First-principles data

Within r2SCAN meta-GGA, BaIn2F8 (C2/m) is found to have a calculated minimum direct energy gap of 4.73 eV.

MgNi8 (I4/mmm) was studied in r2SCAN meta-GGA, where its ρλ product along the least favorable axis equals 8.96 ×10⁻¹⁶ Ω m² and its spin polarization of the current equals 64 %.

Within HSE06 hybrid DFT, Rb3TlTe4 (Immm) is found to have a calculated band gap E_g of 0.58 eV.

HfMn4B2 (Cmmm) was studied in r2SCAN meta-GGA, where its average volume of hafnium atoms by Bader partitioning equals 12.3 Å³, its average volume of manganese atoms by Bader partitioning equals 11.5 Å³ and its average volume of boron atoms by Bader partitioning equals 10.9 Å³.

MnFeN2 (R3m) was studied in r2SCAN + spin-orbit coupling, where its MAE/V equals 0.48 MJ/m³ and its magnetic anisotropy energy (MAE) equals 0.064 meV per magnetic atom.

Mg5RhCu4 (P4/mmm) was studied in r2SCAN meta-GGA, where its reflectance (λ = 450 nm) equals 74 %, its reflectance (λ = 550 nm) equals 74 %, its reflectance (λ = 633 nm) equals 77 % and its reflectance (λ = 650 nm) equals 77 %.

Within r2SCAN meta-GGA, KAl9O14 (P2_1/c) is found to have a V_zz(K) of 2.27 ×10²¹ V/m², a (V_xx − V_yy)/V_zz at the K site of 0.55, a magnitude of the K quadrupole coupling constant of 3.31 MHz and a highest nuclear quadrupole resonance frequency of potassium of 1.73 MHz.

K2Cd(N3)4 (C2/m) was studied in HSE06 hybrid DFT, where its calculated minimum direct energy gap equals 4.18 eV and its calculated E_g^SOC equals 4.14 eV.

Within HSE06 hybrid DFT, LiCuF3 (Cc) is found to have a calculated minimum direct energy gap of 4.72 eV.

Within r2SCAN+rVV10, C17H20N2O (P1) is found to have an E_form of -0.12 eV per atom.

Within r2SCAN meta-GGA, RhPtZn2 (P4/mmm) is found to have a d_NN(Pt–Zn) of 2.61 angstrom and a d_NN(Rh–Zn) of 2.61 angstrom.

La2Ni4GaSb3 (P-4m2) was studied in r2SCAN meta-GGA, where its CIELAB lightness L* equals 73, its a* value equals -1, its CIELAB yellow-blue coordinate b* equals 6 and its CIELAB chroma C* equals 7.